| compound | system | functional | remark | result |
|---|---|---|---|---|
| clean Ge(001)-(2×1) | neutral Sn atom on Ge's site, 1.28 nm² cell | RPBE//r²SCAN+rVV10 | r2SCAN+rVV10 missed its lab check | energy change on moving the atom from the ninth layer to the top layer -0.51 eV; ΔE(9→2), negative when favorable -0.21 eV; segregation energy from layer 9 to layer 3 (between dimer rows), negative if favorable -0.20 eV; E_seg(9→4), inter-row site, negative = favourable -0.12 eV; E_seg, 9th → 4th layer, under a dimer row (negative if favorable) 0.02 eV; E_seg(9→6), negative = favourable -0.03 eV |
| Ge(001)-(2×1):Cl | neutral B atom on Ge's site, 1.28 nm² cell | RPBE//r²SCAN+rVV10 | r2SCAN+rVV10 missed its lab check | energy change on moving the atom from the ninth layer to the top layer -0.08 eV; ΔE(9→2), negative when favorable -0.06 eV; segregation energy from layer 9 to layer 3 (between dimer rows), negative if favorable 0.19 eV; ΔE_seg (L9 → L3, sub-dimer-row site), <0 favourable -0.02 eV; E_seg(9→4), inter-row site, negative = favourable 0.15 eV; E_seg, 9th → 4th layer, under a dimer row (negative if favorable) -0.11 eV |